DFT results

argutite (GeO2), F_O-V_O pair, most stable geometry for each charge state by DD-r²SCAN (remark: the supercell may bias an open shell's anisotropy; not checked against measurements) → slope of the formation energy with tensile biaxial strain in the (001) plane (charge 0) -277 meV/%, slope of the formation energy with tensile strain under uniaxial stress along [100] (charge 0) -73 meV/%
one Y adatom on free-standing monolayer h-BN with a four-atom hole (one N and its three neighbours) whose 6 rim atoms each carry one H by r²SCAN+rVV10 (remark: this method missed its lab check) → binding energy (at its deepest site, against the free atom, positive if bound) 0.67 eV, energy relative to the free atom (at the transition state for passing through) 0.15 eV, energy relative to bulk Y (at its deepest site) 3.66 eV, energy relative to bulk Y (at the transition state for passing through) 4.48 eV, energy relative to an adatom on the pristine sheet (at its deepest site) -0.06 eV, energy relative to an adatom on the pristine sheet (at the transition state for passing through) 0.76 eV
zincblende Si0.5Ge0.5, Pt hopping between interstitial positions, an ordered alloy, path: the lowest for long-range travel, charge 0 by DFT-PBEsol (remark: not checked against measurements) → lowest principal value of the saddle's elastic dipole less the ground state's orientation average (positive if it expands the crystal) -4.8 eV, middle principal value of the saddle's elastic dipole less the ground state's orientation average (positive if it expands the crystal) -4.3 eV, highest principal value of the saddle's elastic dipole less the ground state's orientation average (positive if it expands the crystal) 2.7 eV
pristine surface of amorphous InGaZnO4, C atom (bonded to 3 H and Ga; C-Ga 1.95 Å) of intact adsorbed GaMe3, adsorbate coverage of 0.86 per nm² by r²SCAN+rVV10 (remark: one small patch, and a learned potential made the glass; at best metastable, as a reacted form is lower) → bond length C-H 1.09 Å, height above the adsorbate-free surface's top heavy atom 2.8 Å
freestanding (001)-oriented monoclinic Hf0.5Zr0.5O2 (P21/c) thin film with a thickness of 6 cation layers, alternating planes of hafnium and zirconium, uptake of 2 H2O per 27 Å² cell on each face by one-shot HSE06 on r²SCAN+rVV10 orbitals and geometries (remark: the same calculation in r2SCAN+rVV10 missed its lab check) → surface energy (mean of both faces, relative to the crystal and free H2O at 0 K) 0.03 J/m², energy change from the bare film (per H2O taken up, negative if favorable) -1.256 eV
one In atom on free-standing monolayer 1T-ZrS2 with one S vacancy in the upper face by r²SCAN+rVV10 (remark: not checked against measurements; the saddle is unconfirmed) → barrier to pass through the sheet from where it lands (from above) 3.38 eV, barrier to pass through the sheet from where it lands (from below) 3.34 eV
polar Pca2₁ phase of HfO2 with 18.8 cat.% Ti, cell and ions relaxed to zero stress, single Hf26Ti6O64 SQS cell, single-domain state, 1 along the long axis, 3 along P measured from the fluorite phase by DFT (r2SCAN) (remark: not checked against measurements; uncertain, as one strain is very soft) → piezoelectric constant d31 -45.9 pm/V, piezoelectric constant d32 -3.7 pm/V, piezoelectric constant d15 -27.2 pm/V, piezoelectric constant d24 6.7 pm/V
a-SiO2 with 4.1 OH/nm², etch step (*O)SiF3 + HF(g) + NH3(g) → *OH + NH3(g) + SiF4(g) (HF breaking the last Si-O back bond, with NH3 as the proton's relay; once the site has reacted with 1 HF), one Si at the site coordinated before the step to F at 1.56, 1.57 and 1.57 Å and O at 1.59 Å, 1.45 nm² simulation cell by r²SCAN+rVV10 (remark: one patch of a glass that a learned potential made; one site of one small amorphous model; the surface is metastable, as it has a lower form) → length of the new O-H bond in the product 0.96 Å
W(110) (clean surface), reaction C2H3O2* → C2H3O* + O* at a full inhibitor layer of acetic acid (bound by AcOH → C2H3O2* + ½ H2; 7.4 per nm²), in-plane cell area 1.48 nm² by RPBE//r²SCAN+rVV10 (remark: r2SCAN+rVV10 missed its lab check on layers' densities and losses) → activation barrier 2.47 eV
amorphous HfO2 with 6.7 OH per nm², reaction O-[C6H11]* + Hf(NMe2)4 → O-Hf(NMe2)3* + [C6H11]NMe2 (Hf(NMe2)4 = tetrakis(dimethylamido)hafnium) at a full inhibitor layer of 3-hexyne (bound by hexyne + H* → C6H11*; 2.5 per nm²), 1.19 nm² cell by rev-vdW-DF2//r²SCAN+rVV10 (remark: not checked against measurements; one patch of a glass that a learned potential made) → reaction energy (from the separated reactants to the adsorbed products) -0.41 eV
an α-In2Se3-type monolayer of Ga2S3, at -4% biaxial strain, uniform polarization reversal at fixed lattice by DFT-PBEsol (remark: not checked against measurements) → switching barrier 57.51 meV per 5-atom cell
gaseous germanium tetrafluoride (GeF4), Ge atom (bonded to 4 F), isolated gas-phase molecule by PBEsol ΔSCF on r²SCAN+rVV10 geometries (remark: a 3p hole stands in for the 3d one) → core-level Ge 3d5/2 binding energy (from the vacuum level, calibrated to one measured line) 40.90 eV, core-level Ge 3d5/2 binding-energy shift (relative to Ge bonded to 4 H in gaseous GeH4) 4.05 eV
gaseous SiCl2(OH), name: dichloro(hydroxo)silicon by binary-encounter-Bethe (BEB) theory on Hartree-Fock orbitals with an ωB97M-V threshold (remark: not checked against measurements) → peak total electron-impact ionization cross section 10.3 Å², electron energy at the peak of the ionization cross section 74 eV
(0001) face of beta-Si3N4 bearing 6.0 NH2 and 6.0 NH species per square nanometre, I atom (no bond to the surface; accepting 3 H bonds from N) of reacted HI (split into I (with no bond to the surface) and H (on N)), adsorbate coverage of 0.67 per nm² by r²SCAN ΔSCF on r²SCAN+rVV10 geometries (remark: its lab check passed, but had no case like this; other products may be lower) → core-level I 3d5/2 binding energy (from the vacuum level of the adsorbate-free surface, calibrated to one measured line) 621.79 eV
wurtzite AlN (space group P63mc), Ge_Al-H_i pair, most stable geometry for each charge state by DFT (r2SCAN) (remark: the pair may not be bound; not checked against measurements) → relaxation volume (charge +2, Fermi level at the valence band top) 6.8 Å³, relaxation volume (charge +2, Fermi level at the conduction band bottom) 20.3 Å³, slope of the formation energy with tensile biaxial strain in the (001) plane (charge +2, Fermi level at the valence band top) 91 meV/%, slope of the formation energy with tensile strain under uniaxial stress along [100] (charge +2, Fermi level at the valence band top) 33 meV/%
anatase TiO2/SiO2 (001) superlattice, 1/1 cation-plane stacking, zero stress, I-4m2 symmetry by DFT (LDA) (remark: not checked against measurements) → theoretical band gap 2.16 eV